Calculated properties

* Ge(100)-(2×1) with the dangling bond of every dimer atom saturated by one H, N atom (in C4H12NSi; bonded to 2 C and Si) of the adsorbed product of the step Ge-H* + SiH2(NEt2)2 → Ge-SiH2(NEt2)* + HNEt2, adsorption density 0.78 nm⁻²: PBEsol ΔSCF on r²SCAN+rVV10 geometries (remark: its lab check passed, but had no case like this; the product may have lower forms) N 1s binding energy (referenced to the vacuum level of the adsorbate-free surface, calibrated to one measured line) 402.96 eV
* a-InGaZnO₄, O atom (bonded to 1 In, 1 Ga and 1 Zn; 2.80 Å from the defect) at an O vacancy with one H 2.6 Å away (charge -1; as H on metal; the missing O was bonded to 1 In, 1 Ga and 1 Zn; the metals nearest to the vacant site are In at 1.5 Å, Ga at 1.6 Å, Ga at 2.6 Å, Ga at 3.5 Å and Ga at 3.6 Å): r2SCAN (remark: not checked against measurements; a learned potential made the glass; the structure isn't a minimum in HSE06; metals trap two of the electrons, and in HSE06 such forms are almost never as stable as charge +1; without the cell's charged background, about 0.2 eV higher per unit of positive charge; with the core hole its sign may differ) O 1s binding energy shift in the initial-state approximation, relative to the O mean in the pristine film -0.45 eV, initial-state oxygen 1s core-electron binding energy minus that of the same atom without the defect -0.17 eV
* monolayer SiTe (SnS type), energy-minimized from a polar starting model: HSE06 on r²SCAN+rVV10 geometries (remark: not checked against measurements; another form is lower than the polar one) VBM relative to the vacuum level above, at 0.74 of the Γ–X line measured from Γ -3.833 eV, conduction band minimum relative to the vacuum above (at 0.75 of the way from Γ to X) -3.200 eV
* aqueous cleavage of the Si-O bond of Si(CH=CH2)(CH3)2-OSiH3 (a cluster model of a silylated oxide or low-k film) by acid hydrolysis with H3O⁺, with 3 extra water molecules treated explicitly, 1 mol L⁻¹ etchant, direct pathway involving no adduct: r²SCAN-D4/SMD//B3LYP-D4 (remark: this method missed its lab check; probably too high, as the hydronium must stay beside the bond) largest free energy barrier at 25 °C measured from the reactants or any preceding minimum 97.7 kJ mol⁻¹, decadic logarithm of the Eyring–Polanyi rate per bond in s⁻¹ at 25 °C with etchant at 1 mol dm⁻³ -4.3
* β-Si₃N₄(0001) covered with NH₂ (6.0 nm⁻²) and NH (6.0 nm⁻²), band of the symmetric C-H stretch of CH3 bonded to C (6 modes per cell) at the reacting site after the step N-H* + Mo(NtBu)2(NMe2)2 → N-Mo(NtBu)2(NMe2)* + HNMe2, cell covering 1.5 square nanometres: PBEsol (remark: not checked against measurements; the product may have lower forms) IR intensity per cell with the field normal to the surface 33 km/mol
* baddeleyite-type HfO₂, Lu-Ta pair (Lu_Hf–Ta_Hf), charge -1, spin 1/2, about C1 symmetry, nucleus: Hf with 7 O at 2.04 to 2.24 Å, 3.41 Å from the atom with the most spin: HSE06 spin density integrated over the atom's Voronoi cell 0.008 electrons, local s-channel spin population (PAW-sphere projection) 0.001 electrons, integrated d spin density inside the atomic PAW sphere 0.007 electrons
* P-4m2 Si₃Ge with 1.9×10²⁰ Al atoms/cm³ occupying 0.521% of the Si positions, ordered alloy, neutral dopants (periodic supercell), site neighbored by 2 Si and 2 Ge, pristine r2SCAN lattice, site symmetry mm2, spin-orbit coupling excluded: r2SCAN (remark: the same calculation in HSE06 missed its lab check; another form is close in energy, and other methods may prefer it) calculated Eg(charged) − Eg(neutral) for the undoped host with as many holes in jellium 0.004 eV, optical effective mass m*_opt of the dopant-free host with as many holes and a uniform neutralizing background 0.315 m₀, unscreened free-carrier plasma energy of the dopant-free host under p-type jellium doping to the same carrier concentration 0.908 eV
* bare Co(0001), surface Co atom (bonded to 9 Co, and to Hf of the adsorbate; 0.2 Å below the adsorbate-free surface's top heavy atom) beside intact adsorbed HfI4, coverage 1.19 per nm²: PBEsol ΔSCF on r²SCAN+rVV10 geometries (remark: its lab check passed, but had no case like this; about the mean of a spin-split line) ΔEB(Co 2p3/2) relative to the substrate line 0.06 eV
* gas-phase dissociation MoCl3(OEt) → MoCl2(OEt) + Cl: CCSD(T)//ωB97X-D3(BJ) (remark: not checked against measurements) bond dissociation energy (BDE) at 0 K 3.34 eV
* Si(100)-(2×1) with coadsorbed NH₂ and H (one pair per dimer, all NH₂ along one edge of the dimer row), band of the Hf-N stretch of N bonded to two C and Hf (mixed with the rock of CH3 bonded to C; rock of CH3 bonded to N; the higher in wavenumber of 2 such; 2 modes per cell) at the reacting site after the step N-H* + Hf(NEtMe)4 → N-Hf(NEtMe)3* + HNEtMe, cell covering 1.2 square nanometres: r²SCAN+rVV10 (remark: not checked against measurements; the product may have lower forms) IR intensity per cell with the field normal to the surface 3.5 km/mol
* rutile SnO₂ in P4₂/mnm, N-Nb pair (N_O–Nb_Sn), charge 0, Cs symmetry, local vibrational mode: the only one, mainly a stretch of Nb-N: r2SCAN (remark: its lab check passed, but had no case like this) harmonic ¹⁴N → ¹⁵N isotope shift for the defect N atom -23.2 1/cm
* a-InGaZnO (In:Ga:Zn = 2:3:1), O atom (neighbours Ga at 1.81 Å (which has 4 O), Ga at 1.86 Å (4 O); 3.0 Å from the defect) at interstitial H (charge -1; as H on metal; nearest metals In at 1.8 Å, Zn at 1.9 Å, Ga at 2.3 Å, In at 2.6 Å and In at 3.5 Å): r²SCAN ΔSCF (remark: not checked against measurements; a learned potential made the glass; usually not the lowest form at this charge; includes a lasting rearrangement of the glass; without the cell's charged background, about 0.2 eV higher per unit of positive charge) O 1s core-level binding energy shift relative to the O average in the defect-free film -0.31 eV
* Zn-substituted γ-InSe (R3m, 3.12% Zn on the In site, 5.3×10²⁰ cm⁻³), bulk layered crystal, periodic array of neutral dopants, site beside 3 Se and 1 In (in its layer's lower half, along z), at the undoped r2SCAN+rVV10 lattice, site symmetry 3m: r²SCAN on r²SCAN+rVV10 geometries (remark: the same calculation in HSE06 missed its lab check; another form is close in energy, and other methods may prefer it) SOC-induced change in optical effective mass (undoped host, rigid bands, same hole concentration) 1 %
* a free-standing (111) film of 6 cation layers cut from monoclinic (P21/c) Hf0.5Zr0.5O2, Hf and Zr in alternate planes, bare, doped with 2 Gd for Hf and 1 O vacancy per 49 Å² cell, dopants in the outermost cation layer: r²SCAN on r²SCAN+rVV10 geometries (remark: not checked against measurements) energy of solution of bixbyite Gd₂O₃ with formation of monoclinic HfO₂ -0.403 eV per Gd, change in the vacuum level difference across the slab relative to the undoped slab (surface closer to the dopants minus surface farther away) -0.34 eV
* AlN(10-10) with coadsorbed NH₂ and H, one on each first-layer Al and N atom, respectively, surface N atom (bonded to H and Al, and to Zr of the adsorbate; accepting an H bond from N, donating an H bond to N; level with the adsorbate-free surface's top heavy atom) beside the adsorbed product of the step N-H* + ZrCp(NMe2)3 → N-Zr(C5H5)(NMe2)2* + HNMe2, adsorption density 1.08 nm⁻²: r²SCAN+rVV10 (remark: the product may have lower forms) N-H bond distance 1.02 Å, N-Al bond distance 1.81 Å, surface–adsorbate N–Zr bond length 2.10 Å, hydrogen-bond distance to the H of the donor N–H group 2.15 Å, r(H···N) as hydrogen-bond donor 2.30 Å
* WC in P-6m2, free-standing 1.28 nm thick (0001) film, 9 atomic layers, both faces W-terminated, with 6.8 F atoms/nm² adsorbed in an ordered layer on the top face: RPBE on rescaled r²SCAN geometries DOS(EF) normalised by the number of atoms in the conductor 0.207 states/(eV atom)
* SiCl₃F* → SiCl₂F* + Cl* on Si-terminated ZrSi₂(021) (c < a < b): optB88-vdW//rev-vdW-DF2 (remark: the same calculation in rev-vdW-DF2 missed its lab check; DFT didn't follow the whole path) transition-state energy relative to the adsorbed reactant 0.27 eV, transition-state level on the energy profile, with the gas-phase reactant as zero -0.19 eV
* a-InGaO (In:Ga = 2:1), O atom (bonded to 3 In and 1 Ga; 3.25 Å from the defect) at an O vacancy holding one H (charge -1; as H on metal; the missing O was bonded to 1 In and 2 Ga; nearest metals Ga at 1.8 Å, Ga at 2.0 Å, In at 2.4 Å, Ga at 2.8 Å and In at 3.1 Å): LAK on r²SCAN geometries (remark: such values missed their lab check; a learned potential made the glass; it may ionize in a larger cell; metals trap two of the electrons, and in HSE06 such forms are almost never as stable as charge +1; the sign means little, as η is near 1) ¹⁷O NMR quadrupolar coupling parameter C_Q 1.55 MHz
* Pt on Si's site with added H near the interface of Si4O5N2 on Si(001), 3.4 Å into the Si from interface 1: HISS (remark: one site in one model; not checked against measurements) energy required to remove H as a free atom with EF at the bottom of the Si conduction band 2.60 eV
* rocksalt-structured GaN with substitutional Cr at a cation fraction of 4.17%, fully relaxed Ga₄₆Cr₂N₄₈ supercell, one special quasi-random structure: PBEsol (remark: not checked against measurements) a-axis lattice constant 4.217 Å
* substrate-free Hf₀.₅Zr₀.₅O₂ film with a thickness of 6 cation layers, cut parallel to the (111) plane of the polar Pca21 crystal, polar axis c, Hf and Zr in alternate planes, with 1 × (OH⁻ added on the positive face and H⁺ added on the negative face), doped with 1 Ge for Hf per 45 Å² cell, dopants in the outermost cation layer at the polarization's positive face: r²SCAN+rVV10 (remark: not checked against measurements) average effective coordination number of Ge 4.9, mean Ge–ligand bond length 1.868 Å, average atoms-in-molecules (AIM) charge on germanium 2.43 e, bond-vector change averaged over bonds far from the dopants 0.00 Å
* GeSe₂ (amorphous), reaction Ge-Se + H2O → Ge-OH + H-Se of one molecule with one Ge-Se bond, attack at the Ge of one GeSe4 unit, 2.39 Å bond taken as typical, leaving Se shared by 2 Ge with a bridging angle of 78°: r²SCAN on r²SCAN+rVV10 geometries (remark: barely checked against measurements; a learned potential made the glass; probably about 0.2 eV too low, to judge by coupled cluster on molecules; the highest of 2 saddles) ETS (vs. free gas + empty glass) 1.28 eV, activation energy Ea from the lowest-energy pre-reaction state at the bond 1.52 eV
* tetragonal P4mm KNbO₃(001) ferroelectric capacitor with V(001) electrodes under short-circuit boundary conditions, 17 cation planes thick, ending in KO, bcc V strained to fit the film, started as one domain: r²SCAN+rVV10 (remark: not checked against measurements) minor principal strain imposed on the electrode to fit the film (positive in tension) -5.8 %, algebraically larger principal strain of the electrode made commensurate with the film (compression negative) -5.8 %
* acid hydrolysis of the Si–N bond in the SiCN cluster model Si(OH)₃-N(CH₃)SiH₃ by aqueous H₃O⁺, 3 added explicit waters, c(etchant) = 1 mol/L, along the associative path: ωB97M-V/C-PCM//B3LYP-D4 (remark: this method missed its lab check; the change with temperature is unreliable; ωB97M-V's Si-N barriers are far below those from measured etch rates) decadic logarithm of the Eyring–Polanyi rate per bond in s⁻¹ at 80 °C with etchant at 1 mol dm⁻³ 6.8, decadic logarithm of the Eyring–Polanyi rate per bond in s⁻¹ at 160 °C with etchant at 1 mol dm⁻³ 6.1
* the reactant complex of the gas-phase ligand exchange GaH(C2H5)2 + BH3 → GaH2(C2H5) + BH2CH2CH3, singlet: ωB97X-D3(BJ) r(B–C) for the bond made in the reaction 3.52 Å, Mayer bond order of the B–C bond formed in the reaction 0.00
* a-InGaZnO (In:Ga:Zn = 1:3:2), Ga atom (bonded to 4 O; 3.29 Å from the defect) at interstitial H (charge +1; as a hydroxyl; nearest metals Ga at 2.4 Å, In at 2.6 Å, Ga at 2.7 Å, Zn at 2.9 Å and Ga at 3.2 Å): HSE06 on r²SCAN geometries (remark: such values missed their lab check; a learned potential made the glass) ⁷¹Ga quadrupolar coupling constant C_Q 13.9 MHz
* amorphous In-Ga-Zn oxide (In:Ga:Zn = 4:1:1), Zn atom (bonded to 4 O; 3.20 Å from the defect) at interstitial H (charge +1; as a hydroxyl; nearest metals Ga at 2.3 Å, Ga at 2.6 Å, In at 2.7 Å, Zn at 3.2 Å and In at 3.2 Å): HSE06 on r²SCAN geometries (remark: such values missed their lab check; a learned potential made the glass; the sign means little, as η is near 1) zinc-67 quadrupolar coupling C_Q -17.9 MHz
* gas-phase reaction Mo(MeCp)(CO)(NO) + SiH3NHSiH3 → MoH(N(SiH3)2)(MeCp)(CO)(NO), second reactant: a molecular model of an imide bridge; surface modeled: silicon nitride: transition-state theory with Eckart tunneling on r²SCAN-D4//ωB97X-D3(BJ) (remark: not checked against measurements; overstated, as the saddle lies below the reactants; the pair may be trapped as a complex) log₁₀[k∞(100 °C)/(cm³ molec⁻¹ s⁻¹)] -10.7, log₁₀[k∞(200 °C)/(cm³ molec⁻¹ s⁻¹)] -11.8, log₁₀[k∞(300 °C)/(cm³ molec⁻¹ s⁻¹)] -12.5, log₁₀[k∞(400 °C)/(cm³ molec⁻¹ s⁻¹)] -12.9
* CH3 adsorbed on Si-terminated MnP-type RhSi(011) (axes b < a < c) precovered with 4.4 PF3 per nm², 1.58 nm² of surface per periodic cell: r²SCAN+rVV10//rev-vdW-DF2 (remark: the same calculation in rev-vdW-DF2 missed its lab check on clean surfaces) adsorption energy, with more negative values meaning stronger binding -2.36 eV, E_ads − E_ads(clean surface), positive if weaker 0.22 eV
* cubic In₂O₃, Sn-Zn pair (Sn_In–Zn_In), charge +1, spin 1/2, on the In site with 6 O at a mean 2.19 Å and the In site with 6 O at a mean 2.19 Å, about C1 symmetry, nucleus: In with 6 O at 2.15 to 2.19 Å, 2.17 Å from the atom with the most spin: HSE06 (remark: a lower, rearranged state exists; the isotropic part lacks core polarization) isotropic hyperfine coupling constant a_iso for ¹¹⁵In -119 MHz, b(¹¹⁵In) (A∥ = a + 2b) -3.30 MHz
* the aqueous oxidation of the Si-H bond of SiH(NH2)2-H (a cluster model of hydrogen-rich nitride or polysilazane) by HO2⁻, 3 further explicit waters, etchant at 1 mol/L, multistep oxidation: ωB97M-V/C-PCM//B3LYP-D4 (remark: this method missed its lab check; probably overstates the barrier, as another protonated group would leave first; probably too high, as this functional overestimates saddles with a long O-O bond) largest free energy barrier at 25 °C measured from the reactants or any preceding minimum 72.2 kJ mol⁻¹, decadic logarithm of the Eyring–Polanyi rate per bond in s⁻¹ at 25 °C with etchant at 1 mol dm⁻³ 0.1
* gas-phase ligand exchange between SiBr₄ and Al(C₂H₅)₃ to form SiBr₃CH₂CH₃ and Al(C₂H₅)₂Br: transition-state theory with Eckart tunneling on ωB97M-V//ωB97X-D3(BJ) (remark: not checked against measurements) log₁₀ reaction probability per collision (100 °C, high-pressure limit) -17.3, log₁₀ reaction probability per collision (200 °C, high-pressure limit) -15.0, log₁₀ reaction probability per collision (300 °C, high-pressure limit) -13.5, log₁₀ reaction probability per collision (400 °C, high-pressure limit) -12.4